{"formula": "bare Pt(111) substrate", "case": "ordered monolayer of the phosphonic acid C11H26NO3P (R-PO(OH)2 → RPO3H* + ½ H2, R = 11-aminoundecyl)", "xc": "optB88-vdW on rev-vdW-DF2 geometries", "remark": "this kind of calculation missed its lab check; at one density or more, includes a rearrangement of the surface", "packing density with the lowest energy per molecule (out of 3.75, 4.28 and 5) [molecules/nm²]": 3.75}